Calculated properties

Calculations on rhombohedral C3SiSn in R3m with rMS-RPBEl (remark: doubtful: it includes the strain energy of another functional's geometry) yield an E_form of 0.93 eV atom⁻¹.
With optB88-vdW, we obtain for rhombohedral B7P4Sb3 in R3m an E_form of 0.05 eV atom⁻¹.
Calculations on trigonal titanium chromium aluminum carbide Ti3CrAl2C2 in P3m1 with rSCAN (remark: doubtful: it includes the strain energy of another functional's geometry) yield an E_form of -0.63 eV atom⁻¹.
Calculations on trigonal Ge2SSe2Sn in P3m1 with optB88-vdW yield an E_form of -0.39 eV atom⁻¹.
Calculations on Au4Co3IrTe8 in R-3m with SevenNet-l3i5 (machine-learned potential) yield an E_form of -0.10 eV atom⁻¹.
With r2SCAN+D3(BJ), we obtain for trigonal N2OTi2 in P-3m1 an E_form of -2.00 eV atom⁻¹.
Calculations on orthorhombic Zr-Cr compound Zr5Cr in Cmmm with r2SCAN meta-GGA yield an E_form of 0.11 eV atom⁻¹.
With DFT (PBEsol), we obtain for trigonal cadmium mercury telluride CdHg2Te3 in P-3m1 an E_form of -0.12 eV atom⁻¹.
With DFT-LDA, we obtain for trigonal Nb-Mn-Co compound NbMn8Co3 in P3m1 (remark: doubtful: it includes the strain energy of another functional's geometry) an E_form of 0.04 eV atom⁻¹.
Calculations on cubic Ti-Ni-Ag-Al compound TiNiAgAl in F-43m with DFT-LDA yield an E_form of -0.25 eV atom⁻¹.
Calculations on InBiSe2 in C2/m with RPA@r2SCAN yield an E_form of -0.44 eV atom⁻¹.
With SevenNet-0 (machine-learned potential), we obtain for orthorhombic gold indium antimonide Au2In3Sb2 in Fmm2 (remark: doubtful: it relaxed to a cell whose proportions differ from the given one's by over 8%) an E_form of -0.02 eV atom⁻¹.
Calculations on CrCo2Ni9 in P4/mmm with DFT (PBEsol) yield an E_form of 0.02 eV atom⁻¹.
Calculations on hexagonal Ba-Zn compound Ba5Zn6 in P-6m2 with TPSS (remark: doubtful: it includes the strain energy of another functional's geometry) yield an E_form of -0.12 eV atom⁻¹.
With HSE06 hybrid DFT, we obtain for AlYAu2 in Fm-3m an E_form of -0.75 eV atom⁻¹.
Calculations on FrKNaBi in P-3m1 with r2SCAN+D3(BJ)+SOC yield an E_form of -0.51 eV atom⁻¹.
Calculations on cubic Pt-Cu-Ga-Al compound PtCuGaAl in F-43m with DFT-LDA yield an E_form of -0.47 eV atom⁻¹.
With HSE06 hybrid DFT, we obtain for rhombohedral W-Mo-Rh compound W2MoRh in R-3m (remark: doubtful: it includes the strain energy of another functional's geometry) an E_form of 0.30 eV atom⁻¹.
Calculations on triclinic As4Cd2GeSi in P1 with PET-OMat-S (machine-learned potential) yield an E_form of -0.02 eV atom⁻¹.
Calculations on orthorhombic Ge2SSe3Sn2 in Cmmm with vdW-DF-cx (remark: doubtful: it includes the strain energy of another functional's geometry) yield an E_form of -0.41 eV atom⁻¹.
Calculations on hexagonal Pt-Au compound PtAu15 in P-6m2 with DFT-LDA (remark: doubtful: it includes the strain energy of another functional's geometry) yield an E_form of 0.04 eV atom⁻¹.
Calculations on cubic Cr-Pd compound Cr3Pd in Pm-3n with PET-OMat-S (machine-learned potential) yield an E_form of 0.23 eV atom⁻¹.
With r2SCAN+rVV10, we obtain for monoclinic Pt2S3Se3Ta in Cm an E_form of -0.62 eV atom⁻¹.
Calculations on NbMoS4 in P-3m1 with HSE06 hybrid DFT (remark: doubtful: it includes the strain energy of another functional's geometry) yield an E_form of -1.01 eV atom⁻¹.
With mBEEF, we obtain for rhombohedral zirconium platinum nickel silicide Zr2PtNiSi2 in R3m an E_form of -0.98 eV atom⁻¹.
Experimentally, Cr2N (P-31m) has a formation enthalpy of -30.5 kcal/mol (298 K). Calculations on tetragonal dichromium nitride (Cr2N) in I41/amd with RPA@r2SCAN yield an E_form of -0.34 eV atom⁻¹.
With r2SCAN meta-GGA, we obtain for orthorhombic Cd-Sn-Bi compound CdSnBi2 in Pmmn an E_form of 0.10 eV atom⁻¹.
With MACE-MPA-0 (machine-learned potential), we obtain for trigonal zirconium cobalt phosphide ZrCo2P2 in P-3m1 an E_form of -0.92 eV atom⁻¹.
Calculations on trigonal SiTe3Y in P-31m with DFT-LDA (remark: doubtful: it includes the strain energy of another functional's geometry) yield an E_form of -0.72 eV atom⁻¹.
With PET-MAD-S 1.6 (machine-learned potential), we obtain for Fr2HfF6 in P-3m1 an E_form of -3.68 eV atom⁻¹.
Calculations on rhombohedral P4Sc5Se in R-3m with r2SCAN+rVV10 yield an E_form of -1.81 eV atom⁻¹.
With BEEF-vdW, we obtain for orthorhombic Mg-Pd compound Mg5Pd3 in Cmmm (remark: doubtful: it includes the strain energy of another functional's geometry) an E_form of -0.53 eV atom⁻¹.